DFT results

ZnAl2SiN4 (space group I-42m, no. 121)
functional: DFT (r2SCAN)
B_0: 214 GPa